DFT results

Bi3Mg6Sb (#36) was studied in r2SCAN+rVV10, where its a-axis hole effective mass equals 0.36 m₀, its hole effective mass along c equals 0.68 m₀ and its effective hole mass parallel to b equals 0.77 m₀.
Within r2SCAN+rVV10, Al2BaBr8 (#13) is found to have a conduction-band mass along the layers of 0.40 m₀, an electron effective mass mn* (density of states) of 0.50 m₀, a CB effective density of states at 300 K of 8.9e+18 cm^-3, a splitting between the lowest and second-lowest conduction bands of 0.46 eV, a hole mass of 3.1 m₀ and an effective hole mass in the layer plane of 2.2 m₀.